Computed values

HSE06 run on InAl3As4 in P-43m, cubic, Pt interstitial defect (Pt_i), an ordered alloy finished: minimum Pt–As interatomic distance in charge state +1 = 2.34 Å, minimum Pt–Al interatomic distance in charge state 0 = 2.46 Å, minimum Pt–Al interatomic distance in charge state -1 = 2.43 Å